Crystal & Space group & Method & Bulk modulus [GPa] \\
\hline
Cs2ZnSnTe3Se & Cm & PBEsol & 18 \\
Be2CuGaSe4 & I-42m & PET-OMAD-S (machine-learned potential) & 72 \\
Rh$_4$PtAl$_5$ & P4/mmm & PBEsol & 210 \\
Cu$_2$NiPd$_4$ & C2/m & MACE-MPA-0 (machine-learned potential) & 152 \\